compound & space group & system & theory & remark & result \\
\hline
Hf5TaRu6(001) surface & Immm & thickness t = 13.6 Å & SG4 & doubtful & density of states N(E) averaged over approximately E_F ± 0.2 eV 0.530 states/eV per atom \\
Co8Au & I4/mmm & (001) surface, 5.3 Å film & hybrid DFT (HSE06) & doubtful: the cells may be in different spin or electronic states, so their differences needn't come from the stated change & density of states N(E) averaged over approximately E_F ± 0.2 eV 0.260 states/eV per atom; spin polarization near E_F 14.09 %; highest spin magnetic moment among all atomic sites 2.192 μ_B \\
PtNiAl2(110) surface & Fm-3m & thickness t = 8.4 Å & DFT (r2SCAN) & doubtful & density of states N(E) averaged over approximately E_F ± 0.2 eV 0.439 states/eV per atom \\
Fe4Pt3Ni & P4/mmm & (110) surface, 7.5 Å film & HSEsol & doubtful: the cells may be in different spin or electronic states, so their differences needn't come from the stated change & density of states N(E) averaged over approximately E_F ± 0.2 eV 0.306 states/eV per atom; spin polarization near E_F -38.92 %; highest spin magnetic moment among all atomic sites 3.520 μ_B \\
iridium monoboride (IrB) & P4/nmm & - & DFT-PBEsol & - & density of states N(E) averaged over approximately E_F ± 0.2 eV 0.326 states/eV per atom; average Fermi velocity 5.270 10⁵ m/s \\
Sc2O & I41/amd & (001) surface, 12.0 Å film & DFT-PBEsol & - & density of states N(E) averaged over approximately E_F ± 0.2 eV 0.832 states/eV per atom \\
HfMoN2(010) surface & Pnma & thickness t = 7.5 Å & DFT-PBEsol & - & density of states N(E) averaged over approximately E_F ± 0.2 eV 0.425 states/eV per atom \\
SrZn2Ge2(100) surface & P4/nmm & thickness t = 4.3 Å & hybrid DFT (HSE06) & doubtful & density of states N(E) averaged over approximately E_F ± 0.2 eV 0.468 states/eV per atom \\
TiV6Mo5 & - & (010) film, about 13 Å thick ({110} on the underlying cubic axes), with Mn for the outermost V & DFT (r2SCAN) & doubtful & density of states N(E) averaged over approximately E_F ± 0.2 eV 0.871 states/eV per atom; spin polarization near E_F -6.77 %; highest spin magnetic moment among all atomic sites 3.332 μ_B \\
LaN2 & Fm-3m & - & hybrid DFT (HSE06) & - & density of states N(E) averaged over approximately E_F ± 0.2 eV 1.090 states/eV per atom; average Fermi velocity 3.934 10⁵ m/s \\
Y4Rh2Au(10-11) surface & R-3m & thickness t = 12.4 Å & BEEF-vdW & - & density of states N(E) averaged over approximately E_F ± 0.2 eV 0.810 states/eV per atom \\
Ti3TaRu2(110) surface & P4/mmm & thickness t = 8.6 Å & hybrid DFT (HSE06) & - & density of states N(E) averaged over approximately E_F ± 0.2 eV 0.527 states/eV per atom \\
Pd6AuIn5(001) surface & Immm & thickness t = 20.5 Å & DFT (r2SCAN) & - & density of states N(E) averaged over approximately E_F ± 0.2 eV 0.383 states/eV per atom \\
TaWMo2C4 & P3m1 & - & DFT (r2SCAN) & - & density of states N(E) averaged over approximately E_F ± 0.2 eV 0.325 states/eV per atom \\
ZrNb2MoN4(11-20) surface & P3m1 & thickness t = 6.0 Å & DFT (r2SCAN) & - & density of states N(E) averaged over approximately E_F ± 0.2 eV 0.501 states/eV per atom \\
AgCu4Zn5 & P4/mmm & - & r2SCAN+SOC & - & density of states N(E) averaged over approximately E_F ± 0.2 eV 0.247 states/eV per atom \\